Calculated properties

ScTi4N5 in No. 87 by linear response in PBEsol => EPC constant λ 0.61
Ti3Nb2C3N2 in No. 166, spin-orbit: if heavy by linear response in r2SCAN => EPC constant λ 0.72
Ir2Si in No. 225 by linear response in r2SCAN => EPC constant λ 0.53
Nb2Ru6B in Fm-3m, spin-orbit: if heavy by linear response in r2SCAN => EPC constant λ 0.43
TiAl5 in No. 10, spin-orbit: if heavy by linear response in r2SCAN => EPC constant λ 0.37
V2TcC in No. 166, spin-orbit: if heavy by linear response in r2SCAN => EPC constant λ 0.67
Ti7N6 in No. 148, spin-orbit: if heavy by linear response in r2SCAN => EPC constant λ 0.40
Mg4B4O in No. 164, spin-orbit: if heavy by linear response in r2SCAN => EPC constant λ 0.61
Zr6TiN6H2 in R-3m by linear response in r2SCAN => EPC constant λ 0.75
Nb4C3O2 in No. 166 by linear response in r2SCAN => EPC constant λ 1.66
PbTb5Te5 in No. 12 by linear response in r2SCAN => EPC constant λ 0.18
Li2NiCuH6 in Fm-3m, spin-orbit: if heavy by linear response in r2SCAN => EPC constant λ 0.51